| compound | symmetry | system | theory | remark | result |
|---|---|---|---|---|---|
| reaction Ru(Me-amd)2(CO)2* → Ru(Me-amd)(CO)2* + Me-amd* on Ru(0001) precovered with 5.7 NH per nm² | - | 1.59 nm² cell, Me-amd: N,N'-dimethylacetamidinate | harmonic transition-state theory on optB88-vdW//rev-vdW-DF2 | the same calculation in rev-vdW-DF2 missed its lab check on clean surfaces' barriers; may be too fast, as any rise to the separated fragments isn't counted | log10(k1/s⁻¹), forward step, T = 200 °C 6.5; log10(k1/s⁻¹), forward step, T = 300 °C 7.7; log10(k1/s⁻¹), forward step, T = 400 °C 8.5; log10 γ (reaction probability per gas-phase collision with the surface, no blocking by the layer, 300 °C) 0.0 |
| ZnO | - | N_O-V_Zn complex, μ_tot(q = +3) = 0 μB, μ_tot(q = +2) = 1 μB, q = +2 in a metastable atomic configuration | r²SCAN | it has rearranged away from the named sites; the same atoms are lower as another defect; one charge is never the lowest (negative U); this method missed its lab check | (3+/2+) defect level above the top of the valence band 0.38 eV; (3+/2+) defect level below the bottom of the conduction band 0.88 eV |
| a-Si:H with C_H = 10 at.% (simulation cell: H12Si108) | - | reaction Si-Si + HCl → Si-Cl + H-Si of one molecule with one Si-Si bond, at a representative 2.29 Å bond whose attacked Si binds 1 H and 3 Si and whose leaving Si binds 4 Si at 103°, 113° and 123° to the bond | transition-state theory on r2SCAN+rVV10 | not checked against measurements; a learned potential made the glass; may be several orders of magnitude too high; the attacked bond doesn't fully break; no tunnelling or back reaction | common logarithm of the rate constant in s⁻¹ at T = 25 °C, given a molecule neighboring the bond 11.0 |
| the gas-phase abstraction Ru(CH3)Cp(CO)2 + NH2 → Ru(CH2)Cp(CO)2 + NH3 | - | - | ωB97M-V//ωB97X-D3(BJ) | - | Eckart tunnelling factor κ at 100 °C for the highest TS 4.9; Eckart tunnelling factor κ at 200 °C for the highest TS 2.8; Eckart tunnelling factor κ at 300 °C for the highest TS 2; Eckart tunnelling factor κ at 400 °C for the highest TS 1.7 |
| InGaZnO4 quenched into the amorphous state at 3 K ps⁻¹ | - | O atom (neighbours Ga at 1.82 Å (which has 4 O), Zn at 2.03 Å (4 O), In at 2.10 Å (6 O)), defect-free, melt-quenched sample 5, broadened by 1 eV, energy scale aligned to the experimental peak of ZnO | LAK with a full core hole on r2SCAN geometries | not checked against measurements; a learned potential made the glass | X-ray absorption cross-section σ at O K-edge peak 1 of 2 1.06 Mb; O K-edge XAS peak cross-section (peak 2 of 2) 0.81 Mb |
| amorphous In-Ga-Zn-O (In:Ga:Zn = 2:1:3) | - | Ga atom (bonded to 4 O at 1.81 to 1.88 Å), quenched, defect-free, sample ID 5 | r²SCAN | such values missed their lab check; a learned potential made the glass | ⁷¹Ga quadrupole coupling constant (C_Q) -18.4 MHz; EFG tensor asymmetry 0.58 |
| amorphous In-Ga-Zn oxide (In:Ga:Zn = 4:1:1) | - | In atom (bonded to 5 O; 3.34 Å from the defect) at interstitial H (charge +1; as a hydroxyl; nearest metals Ga at 2.7 Å, Ga at 2.7 Å, In at 2.8 Å, In at 2.8 Å and In at 3.0 Å) | LAK on r2SCAN geometries | such values missed their lab check, which had only other elements; a learned potential made the glass | ¹¹⁵In NMR quadrupolar coupling parameter C_Q 274 MHz |
| reaction Ti(CH3)2Cp2* → Ti(CH3)Cp2* + CH3* on Si/Ti-terminated C54-TiSi2(131) (axes a < b < c) | - | - | harmonic transition-state theory on RPBE//rev-vdW-DF2 | the barrier may be too low, as DFT didn't follow the whole path | log10(k1/s⁻¹), forward step, T = 200 °C 13.0; log10(k1/s⁻¹), forward step, T = 300 °C 13.1; log10(k1/s⁻¹), forward step, T = 400 °C 13.1; log10 of the reaction probability per incident gas molecule at 300 °C -1.4 |
| Al_Zr near the a-ZrO2/a-Al2O3 interface | - | 0.7 Å into the amorphous ZrO2 from interface 1, at a site bonded to 7 O, Fermi level at the VBM of amorphous ZrO2, against fcc Al and hcp Zr | HSE | one site in one model; includes a wider rearrangement of the stack; a hybrid's energy for a metal is a doubtful reference; not checked against measurements | defect formation energy in charge state +1 1.62 eV; defect formation energy in charge state -1 4.42 eV |
| unpassivated (110) face of rutile-structured TiO2 | - | ordered monolayer of the phosphonic acid C2H7O3P (R-PO(OH)2 → RPO3H* + H*, R = ethyl, H* on a surface anion), molecular coverage 5.23 nm⁻², 2 per periodic cell | optB88-vdW on rev-vdW-DF2 geometries | this kind of calculation missed its lab check; sensitive to the slab's thickness; such changes were mostly too negative; not every molecule is bonded to the surface; a proton has passed between the heads, so the equation gives their average form | work function change upon coating (vacuum level shift, no band bending) -0.91 eV |
| regular Si-Si bond near the SiO2/Si(001) interface with an N atom added | - | at a depth of 0.2 Å in amorphous SiO2 from interface 2 | r²SCAN | one site in one model; the defect moves or rebonds away from this site; the same calculation in HSE06 missed its lab check | +1/0 CTL with respect to the VBM of Si 0.33 eV |
| F in-diffusion at Ni/Si-terminated NiSi(010) | - | cell axes with b < a < c, 1.7 F/nm², from the most stable site within the top 2.15 Å to the most stable site 2.15–4.3 Å below the surface | rev-vdW-DF2 | not checked against measurements; metastable, as a structure with a displaced host atom lies lower; a lower route may have been missed; the saddle leads to a state with a displaced host atom; not the effective barrier, as the route passes a lower minimum that would trap the atom | ETS − EIS without zero-point energy 0.67 eV |
| surface-hydroxylated (0001) α-Al2O3 (areal density of bridging OH = 15.3 nm⁻²) | - | C atom (in a molecule with no bond to the surface; bonded to O and Co; one of 6 alike) of intact adsorbed dicobalt hexacarbonyl tert-butylacetylene, coverage 0.73 × 10¹⁴ cm⁻² | r2SCAN on r2SCAN+rVV10 geometries | - | Bader effective charge of carbon in the ground state 0.99 e; range of initial-state C 1s core-level shifts among like atoms (max − min) 0.36 eV |
| NH3-promoted Si–N hydrolysis of the silicon nitride model cluster Si(NH2)2(OH)-N(SiH3)2 in water | - | plus 3 explicit H2O, etchant conc. 1 M, proceeding associatively | ωB97M-V/SMD//B3LYP-D4 | this method missed its lab check | reactant-complex free energy at 25 °C, referenced to the free reactants 24.4 kJ/mol; ΔG_TS1 vs. isolated reactants (Si–O bond making plus 2 H transfers, T = 25 °C) 63.4 kJ/mol; Gibbs free energy of the intermediate (adduct) relative to the separated reactants at 25 °C 10.6 kJ/mol; G(TS2) − G(separated reactants) for the Si–N bond-breaking step at 25 °C 75.8 kJ/mol; ΔG(separated reactants → product complex) at 25 °C -17.1 kJ/mol |
| oxygen vacancy in amorphous In–Sn–Zn–O (In:Sn:Zn = 4:1:1) | - | site-averaged | r²SCAN | a learned potential made the glass; probably too shallow; leaves out levels buried in the valence band, so may be too shallow; some of its traps are shallow in r2SCAN, and may ionise in a larger cell | occupied Kohn–Sham defect level relative to the CBM, q = 0 -0.30 eV |
| TiN(111), with a full layer of NH in the places of the next N | - | reaction N-H* + ZrCl4 → N-ZrCl3* + HCl (first ligand exchange), 0.93 nm² surface cell | r2SCAN+rVV10 | - | product-state bond length of the newly formed Zr–N bond 2.11 Å |
| Si3N4 | P31c | α-Si3N4-type, (0001)[-12-10] shear, other stresses relaxed | GGA-PBEsol | not checked against measurements; the indices depend on the axes' setting, which may be turned 180° about c from the usual one; the crystal gives way abruptly | engineering shear strain γm corresponding to the stress maximum 29.8 % |
| HCOOH(a) → HCO(a) + OH(a) on oxygen-precovered molybdenum (110) at 6.2 O nm⁻² | - | surface cell area 1.12 nm² | RPBE//rev-vdW-DF2 | not checked against measurements | ΔE of reaction with adsorbates at infinite separation -1.15 eV |
| reaction Co(iPr-dad)2* → Co(CH3CH(CH3)NCHCNCH(CH3)CH3)(iPr-dad)* + H* on Co/Si-terminated CoSi(100) precovered with 5.1 Cl per nm² | - | 1.56 nm² cell, iPr-dad: 1,4-diisopropyl-1,4-diazabutadiene | harmonic transition-state theory on optB88-vdW//rev-vdW-DF2 | the same calculation in rev-vdW-DF2 missed its lab check on clean surfaces' barriers; the barrier may be far too high, as the path may not begin at the reactant's lowest pose; any barrier to entering the layer is left out; may be too fast, as any rise to the separated fragments isn't counted | log10 γ (reaction probability per gas-phase collision with the surface, no blocking by the layer, 300 °C) 0.0 |
| OsSi | Pm-3m | free-standing 0.47 nm diameter [100] nanowire, 4 atoms per unit cell, composition Os2Si2 | r²SCAN | this method missed its lab check on elements' work functions; magnetic here, unlike the bulk, perhaps spuriously | WF 4.43 eV |
| monoclinic HfO2 | - | Ir_i, charge 0, spin 1/2, about C1 symmetry, nucleus: Ir with 4 O at 2.07 to 2.47 Å and 4 Hf at 2.51 to 2.83 Å, part of the defect and with the most spin | HSE | transition-metal guests' couplings missed their lab check; this charge is never the stable one; the orbital term is left out, and may be large; the isotropic part lacks core polarization; in a test radical the isotropic part was over 25% off the all-electron value | anisotropic ¹⁹³Ir hyperfine constant b (A∥ = a + 2b) -14.9 MHz |
| a-In-Ga-O (cation ratio In:Ga = 1:1) | - | In atom (neighbours O at 2.08, 2.13, 2.18, 2.26 and 2.30 Å; H at 1.84 Å; nearest metal Ga at 3.09 Å; 1.84 Å from the defect) at an O vacancy holding one H (charge -1; as H on metal; the missing O was bonded to 1 In and 2 Ga; nearest metals Ga at 1.6 Å, Ga at 1.6 Å, In at 2.3 Å, In at 3.4 Å and Ga at 3.6 Å) | LAK ΔSCF on r2SCAN geometries | not checked against measurements; a learned potential made the glass; metals trap two of the electrons, and in HSE06 such forms are almost never as stable as charge +1; without the cell's charged background, about 0.2 eV higher per unit of positive charge | In 3d chemical shift in binding energy, referenced to the average of all In sites in the defect-free film -0.29 eV |
| hydroxylated (101) face of α-cristobalite SiO2 with 4.9 OH nm⁻² present as single silanols | - | band of the Si-O stretch of OH bonded to Si (mixed with the motion of the slab's own bonds; bend of OH bonded to Si; 2 modes per cell) at the reacting site before the step O-SiMe3* + GaMe3 → O-GaMe2* + SiMe4 (earlier: SiMe3(NMe2) binds at O-H and loses NMe2 as HNMe2), cell area 1.6 nm² | r2SCAN+rVV10 | such values missed their lab check in r2SCAN+rVV10 | harmonic wave number of the lowest-energy mode in the band 952 cm-1; position of the band's highest-lying mode in the harmonic approximation 979 cm-1 |
| gas-phase dissociation AuMe(PMe3) → Au(PMe3) + CH3 | - | - | CCSD(T)//ωB97X-D3(BJ) | not checked against measurements | bond dissociation energy at 0 K 3.25 eV |
| beta-Ga2O3 | - | Be_Ga-In_Ga complex, charge -1, on the Ga site with 4 O at 1.84 to 1.87 Å and the Ga site with 6 O at 1.94 to 2.07 Å, atom: O with 1 Be at 1.65 Å, 1 Ga at 1.91 Å and 1 In at 2.08 Å, 1.7 Å from the defect | r²SCAN | - | ground-state partial charge on oxygen from Bader analysis -1.41 e; O Bader charge variation ΔQ with respect to the perfect lattice -0.11 e |
| Si2N2O | - | recoiling N atom, sinoite-type, a > b > c, coordinated by 3 Si, 200-atom cell, T = 0 K, initial velocity along [-0.82 0.89 1], 38° from a bond vector toward a neighbor, aimed to miss the O atom 2.5 Å ahead by 1.0 Å | r2SCAN molecular dynamics | this method missed its lab check in oxides; from the kinematics of one head-on collision with a free atom | threshold Xe ion energy for any lasting displacement damage 56.5 eV; electron beam energy threshold for any lasting displacement damage 113 keV |
| amorphous In-Ga oxide (In:Ga = 1:2) | - | Ga atom (bonded to 5 O at 1.87 to 2.14 Å), defect-free, quenched sample 7 | HSE06 on r2SCAN geometries | such values missed their lab check; a learned potential made the glass | ⁷¹Ga quadrupole coupling constant (C_Q) 17.5 MHz |
| BHOC(CH3)(CHC(CH3)(O)) adsorbate on Ir(100) | - | - | rev-vdW-DF2 | this method missed its lab check | formation energy relative to BH3(g), H2O(g), CH4(g) and H2(g) 1.31 eV |
| AlH(CH3)2 adsorbed on Al-terminated Al3Ta(110) precovered with 5.7 I per nm² | - | 1.4 nm² cell | r2SCAN+rVV10//rev-vdW-DF2 | the same calculation in rev-vdW-DF2 missed its lab check on clean surfaces; an adsorbed state may be short-lived; it binds differently on the clean surface | change in adsorbate binding energy from the clean surface (positive = weakened, negative = strengthened) 0.40 eV |
| amorphous In-Ga-Zn-O (In:Ga:Zn = 3:2:1) | - | Ga atom (bonded to 4 O; 2.95 Å from the defect) at an O vacancy (charge +2; the missing O was bonded to 1 In and 2 Ga; nearest metals Ga at 1.7 Å, In at 2.4 Å, Ga at 2.9 Å, Ga at 3.0 Å and In at 3.4 Å) | HSE06 on r2SCAN geometries | such values missed their lab check; a learned potential made the glass; includes a lasting rearrangement of the glass | ⁷¹Ga quadrupole coupling constant (C_Q) 20.1 MHz |
| gas-phase dissociative electron attachment e⁻ + MgCp(NEt2) → MgCp + NEt2⁻ | - | - | ωB97M-V//ωB97X-D3(BJ) | not checked against measurements | Eth (thermochemical, 0 K) 2.44 eV |
| an O vacancy near the interface of HfO2 on GaN(0001) | - | 0.8 Å into the amorphous HfO2 from interface 1, the Ga face, (0001), of GaN against HfO2, at a site bonded to 1 Ga + 2 Hf | r²SCAN | one site in one model; includes a wider rearrangement of the stack; not converged with the cell's size; a lower structure may be missing; the same calculation in HSE06 missed its lab check | +2/0 trap level above the GaN valence band edge 1.43 eV |